Simulation summary

Task: estimate the rev-vdW-DF2 result for Ru(EtCp) adsorbed on Ru(10-11).
Answer: shortest Ru(adsorbate)–Ru(surface) bond length 2.48 angstrom, length of the longest C-C bond within the adsorbed species 1.52 angstrom and length of the longest Ru-C bond within the adsorbed species 2.32 angstrom